compound & space group & measured & functional & formation energy [eV per atom] \\
\hline
Ba$_{3}$SrPt$_{2}$ intermetallic & C2/m & - & r2SCAN+rVV10 & -0.66 \\
MnNa$_{4}$Cl$_{6}$F & I$\bar{4}$m2 & - & r2SCAN+U+rVV10 & -1.86 \\
NH$_{3}$SO$_{3}$ & Pbca & formation enthalpy -161.3 kcal/mol (298 K) & r2SCAN+rVV10 & -0.97 \\
NaLiTcO4 & Cmcm & - & r²SCAN & -1.82 \\
sodium barium cerium sulfide NaBa$_{2}$CeS$_{4}$ & P2/m & - & r2SCAN+rVV10 & -2.20 \\
Pu$_{2}$Br$_{4}$F & R$\bar{3}$m & - & r2SCAN+U & -2.38 \\
AgPdP2O7 & C2 & - & r²SCAN & -1.58 \\
V2O3 & C2/c & V2O3 (hexagonal, R-3c): formation enthalpy -1218.8 kJ/mol (298 K) & r2SCAN+U & -2.52 \\
potassium silver ruthenium bromide KAg$_{2}$RuBr$_{8}$ & P$\bar{1}$ & - & r2SCAN+rVV10 & -0.61 \\
Ca3Mn2Cu2Sb4 & P-3m1 & - & r²SCAN & -0.72 \\
HfFe2SiC & Cmcm & - & r²SCAN & -0.40 \\
BaNi$_{2}$Cu$_{3}$ intermetallic & Cmcm & - & r²SCAN & 0.01 \\